Computed values

With PBEsol+DMFT at 600 K with a fixed double counting, we obtain for Hf2FeC2 in I4/mmm (double counting: fixed, bands: pbesol, kelvin: 600) a magnetic ions' share of the states at the poorer edge of the gap by DMFT, taken as 0 if there is no gap or a wide band sets it of 0.00 %.